Computed values

At the PET-OMat-S (machine-learned potential) level, Sr4Mg4Ga3Sn (Pm) shows a bulk modulus B of 32 GPa.
At the DFT-r2SCAN level, a neutral Al monovacancy (site 2 of 3) in GaAl3PSb3 (R3m) (32-atom host supercell) shows an average nearest-neighbor outward relaxation at the defect site of -0.150 Å and a maximum host-atom displacement of 0.269 Å.
At the PET-OMat-S (machine-learned potential) level, substitutional Ru on the Cu site in 3R beta-CuCNS (1-in-8 replacement) shows a substitutional energy of 2.45 eV.
According to r2SCAN+D3(BJ), a neutral Rb monovacancy in Rb2TcF6 (P-3m1) (27-atom host supercell) (remark: doubtful: the average over energy may be far from the value at the Fermi level itself, and can even change the other way) has a density of states within about 0.4 eV of the Fermi energy of 0.962 states/eV per atom.
At the DFT-PBEsol level, a neutral Rh interstitial in YRhPtSi2 (I-4m2) (25-atom host supercell) shows a density of states within about 0.4 eV of the Fermi energy of 0.455 states/eV per atom.
According to DFT-r2SCAN, substitutional As on the Ge site in Y3Al4Ge2 (P31m) (1-in-6 replacement) has a substitutional energy of -0.46 eV.
According to DFT-HSE06, a (110) slab of Hf2CrRh (P4/mmm) (9.0 Å thick film) has a work function φ of 4.00 eV.
At the DFT-HSE06 level, SrLa2Cu6 (P6/mmm) shows a calculated energy band gap of 0.00 eV.
At the r2SCAN+SOC level, Sr4Pt2Cd6AlGa7 (I-42m) shows a density of states within about 0.4 eV of the Fermi energy of 0.424 states/eV per atom.
According to MACE-MPA-0 (machine-learned potential), a (010) slab of Li2TeS3 (P2_1/c) (17.0 Å thick film) has a surface energy σ of 0.28 J m⁻².
According to HISS, a neutral Y monovacancy in Mg2Y2Cu (C2/c) (30-atom host supercell) has a density of states within about 0.4 eV of the Fermi energy of 0.607 states/eV per atom.
According to optB88-vdW, the (110) surface of MgIrRhAl (F-43m) (4.3 Å film) has a density of states within about 0.2 eV of the Fermi energy of 1.037 states/eV per atom.
At the DFT-r2SCAN level, Li2Ga2SeTe3 (C2) shows an E_f of -0.82 eV/atom.
At the DFT-PBEsol level, a neutral Al antisite on the Ge site (site 1 of 2) in Al2Ge2O7 (P2_1/m) (44-atom supercell, elemental reference states) shows a defect formation energy of -1.65 eV.
At the DFT-r2SCAN level, a (100) slab of YPt3P (I4mm) (7.9 Å thick film) shows a mean NN distance of 2.399 Å, a slab thickness between the outermost nuclei of 6.565 Å and a minimum nearest-neighbour distance of 2.237 Å.
At the DFT-r2SCAN level, substitutional P on the O site (next to 5 Li and 1 Nb) in cation-ordered rocksalt lithium orthoniobate (1-in-16 replacement) shows a M_tot per cell of 1 μ_B and a largest local magnetic moment (spin contribution) of 0.469 μ_B.
According to DFT (LDA), a neutral Cu antisite on the S site in pyrite copper disulfide (24-atom host supercell) (remark: doubtful: the average over energy may be far from the value at the Fermi level itself, and can even change the other way) has a density of states within about 0.4 eV of the Fermi energy of 0.489 states/eV per atom.
According to DFT-r2SCAN, substitutional Cd on the Ag site (site 1 of 2) in Ag3Sn (I4/mmm) (1-in-24 replacement) has a unit-cell parameter a of 4.289 Å, a length of lattice vector c of 8.275 Å, a mean dopant–neighbour distance over the 12 closest atoms of 3.022 Å and a volume change per atom of 0.776 %.
According to DFT-PBEsol, substitutional Hg on the Zn site (site 1 of 2) in HfAu5Zn4 (P4/mmm) (1-in-16 replacement) has a substitutional energy of 0.66 eV.
According to DFT-HSE06, a (100) slab of TiNb5 (Cmmm) (6.9 Å thick film) has a calculated energy band gap of 0.00 eV.
According to DFT-HSE06, a (10-10) slab of TaWCo4 (P6_3mc) (8.1 Å thick film) (remark: doubtful: it includes the strain energy of another functional's geometry) has a surface energy σ of 3.08 J m⁻².
According to DFT (LDA), the (100) surface of BaZnTiSe4 (P4/nbm) (12.2 Å film) has an ionization potential of 5.95 eV.
At the DFT (LDA) level, the (11-20) surface of Zr2N2S (P-3m1) (5.4 Å film) shows an EA of 3.61 eV.
At the r2SCAN+SOC level, a (110) slab of Ti2MoAu (P4/mmm) (11.3 Å thick film) shows a density of states within about 0.2 eV of the Fermi energy of 0.814 states/eV per atom.